Simulation summary

formula & symmetry & system & theory & static refractive index (HSE06, independent-particle approximation) & static birefringence Δn (HSE06, IPA) & lab value \\
\hline
wurtzite GaN & P63mc & wavelength: 589 & HSE06 with independent particles, at long wavelengths & 2.17 & 0.024 & refractive index = 2.5 (298 K) \\
Cs2 F6 K1 Mo1 & Fm$\bar{3}$m & wavelength: 165 & HSE06 with independent particles, at long wavelengths & 1.52 & 0.000 & - \\